PdAsO4 in Pnc2, orthorhombic by r2SCAN -> calculated band gap 0.1 eV
PdY6Sb2 in P-62m, hexagonal by r²SCAN+rVV10 -> formation energy from the elements -0.9 eV atom⁻¹
ZnAu3Sr4 in Pmm2, orthorhombic by r2SCAN -> zinc electric field gradient (V_zz) 3.99 ×10²¹ V/m², asymmetry parameter of the electric field gradient at Zn 0.54, magnitude of C_Q(Zn) 11.8 MHz, highest Zn NQR frequency 3.36 MHz
C10H8CdN2O2S2 in P2_1/c, monoclinic by r²SCAN+rVV10 -> C44 10.9 GPa, C55 3.6 GPa, C66 5.3 GPa, C15 -0.4 GPa, C25 -1.2 GPa, C35 2.6 GPa
BiGaO3 in P21/c by r2SCAN -> Bi 6s orbital occupancy per atom 1.7, occupied Bi 6s band center relative to the valence band maximum -8.03 eV, Bi 6p orbital occupancy per atom 1.3, occupied Bi 6p band center relative to the valence band maximum -3.32 eV, Ga 4s orbital occupancy per atom 0.5, occupied Ga 4s band center relative to the valence band maximum -5.61 eV
In4Ir4Sr3 in I-43m, cubic by r2SCAN -> minimum Ir–In interatomic distance 2.59 Å, minimum Sr–In interatomic distance 3.36 Å
Hf4Zn2CN in P-3m1 by r2SCAN -> Hf 5d projected DOS at the Fermi level (states/eV per Hf atom) 0.65, Zn 3d projected DOS at the Fermi level (states/eV per Zn atom) 0.021, C 2p projected DOS at the Fermi level (states/eV per C atom) 0.10, N 2p projected DOS at the Fermi level (states/eV per N atom) 0.089
Fr3HI2 in P-3m1, trigonal by r²SCAN+rVV10 shifted to the HSE06 gap -> long-wavelength refractive index 1.75, ε_inf 3.05, index of refraction at 589 nm 1.79, Δn(λ → ∞) 0.021, Δn(589 nm) 0.024, Abbe value 22
Zn4Cu5Ti in P4/mmm, tetragonal by r2SCAN -> formation energy from the elements -0.1 eV atom⁻¹
Pd2Hf2Mg in P4/mbm, tetragonal by r2SCAN -> magnitude of C_Q(Hf) 1199 MHz, highest Hf NQR frequency 241 MHz, palladium electric field gradient (V_zz) 9.63 ×10²¹ V/m², asymmetry parameter of the electric field gradient at Pd 0.38, magnitude of C_Q(Pd) 154 MHz, highest Pd NQR frequency 44.9 MHz
FeCuBi2O6 in R3, rhombohedral by HSE06 -> calculated E_g^dir 1.68 eV, calculated band gap with SOC 1.29 eV
Al2CuSr2 in Immm, orthorhombic by r2SCAN -> Fermi-level density of states 0.60 per eV per atom